DFT results

RPBE//rev-vdW-DF2 run on H atom transfer from adsorbed CHCCHC to the Al-terminated θ-CuAl2(001) surface, leaving CHCCC* (remark: the surface itself rearranges) finished: activation energy from the adsorbed reactant = 1.15 eV